Simulation summary

Crystal; System; Functional; Result
rutile SnO2; Zr hopping between interstitial positions, +4 charge state; r2SCAN; "migration barrier along [0 0 1] 1.29 eV; 3D migration energy Em (upper bound) 1.88 eV"
zinc-blende AlAs; K hopping between interstitial positions, +1 charge state; r2SCAN; Em (3D) 1.23 eV